Compound & Case & Method & Remark & Result \\
\hline
antipolar Pbca ZrO2 (001) slab in vacuum (6 cation layers) & indices based on a 10.1 × 5.3 × 5.1 Å unit cell, -1.5% in-plane biaxial strain, no adsorbates & r2SCAN+rVV10 & not checked against measurements & effective coordination number in cation layer 1 (counted from the surface, mean of both faces) 5.0; effective coordination number in cation layer 2 (counted from the surface, mean of both faces) 6.7; effective coordination number in cation layer 3 (counted from the surface, mean of both faces) 6.8 \\
free-standing HfO2 slab (parent phase: monoclinic P21/c, orientation: (-101), cation layers: 8) & +3% in-plane biaxial strain, unpassivated & r2SCAN+rVV10 & not checked against measurements & effective coordination number in cation layer 1 (counted from the surface, mean of both faces) 4.8; effective coordination number in cation layer 2 (counted from the surface, mean of both faces) 6.6; effective coordination number in cation layer 3 (counted from the surface, mean of both faces) 7.0; effective coordination number in cation layer 4 (counted from the surface, mean of both faces) 6.7 \\
antipolar Pbca Hf0.5Zr0.5O2 (011) slab in vacuum (7 cation layers) & indices defined for lattice constants 10.0, 5.2, 5.1 Å, hafnium and zirconium occupying alternate planes, nothing adsorbed & r2SCAN+rVV10 & not checked against measurements & effective coordination number in cation layer 1 (counted from the face with the higher vacuum level) 4.7; effective coordination number in cation layer 2 (counted from the face with the higher vacuum level) 6.2; effective coordination number in cation layer 3 (counted from the face with the higher vacuum level) 6.8; effective coordination number in cation layer 4 (counted from the face with the higher vacuum level) 6.8; effective coordination number in cation layer 5 (counted from the face with the higher vacuum level) 6.8; effective coordination number in cation layer 6 (counted from the face with the higher vacuum level) 6.2 \\
unsupported ultrathin film of alpha-phase Al2O3 (corundum, R-3c) consisting of 6 cation layers parallel to (11-20) & hkl in the 4.8 × 4.8 × 13.0 Å cell setting, O → 2 F substitution at a coverage of 2 per 36 Å² on each surface & r2SCAN+rVV10 & not checked against measurements & effective coordination number in cation layer 1 (counted from the surface, mean of both faces) 5.1; effective coordination number in cation layer 2 (counted from the surface, mean of both faces) 5.8; effective coordination number in cation layer 3 (counted from the surface, mean of both faces) 5.8 \\